First-principles data

V2MoAu (P4/mmm) was studied in r²SCAN, where its mean density of states in a window of roughly ±0.4 eV centred on EF equals 1.046 states/eV per atom.

Ag₂RuZn₅ (Fmmm) was studied in r²SCAN (remark: doubtful), where its mean density of states in a window of roughly ±0.4 eV centred on EF equals 0.347 states/eV per atom.

Within HSE, the Pt_Pd defect (site 3 of 4) in BiO₄Pd₂ (P1̄) (1 in 8) is found to have a mean density of states in a window of roughly ±0.4 eV centred on EF of 0.037 states/eV per atom.

Within r²SCAN, the P_C defect (site 2 of 2) in C₃N₂Zr₈ (C2/m) (1 in 6) is found to have a mean density of states in a window of roughly ±0.4 eV centred on EF of 0.439 states/eV per atom.